Computed values

When a Ga atom (with a share of the trapped electrons; neighbours O at 1.83, 1.88 and 1.93 Å; nearest metal Ga at 2.42 Å; 2.96 Å from the defect) at interstitial H (charge -1; as a hydroxyl; nearest metals Ga at 2.4 Å, Zn at 2.6 Å, In at 2.6 Å, Ga at 3.0 Å and Ga at 3.1 Å) in low-density amorphous InGaZnO4 (4.75 g/cm³) is calculated with r2SCAN ΔSCF (remark: not checked against measurements; a learned potential made the glass; metals trap two of the electrons, and in HSE06 such forms are almost never as stable as charge +1; includes a lasting rearrangement of the glass; without the cell's charged background, about 0.2 eV higher per unit of positive charge), the Ga 2p chemical shift in binding energy, referenced to the average of all Ga sites in the defect-free film is -0.52 eV.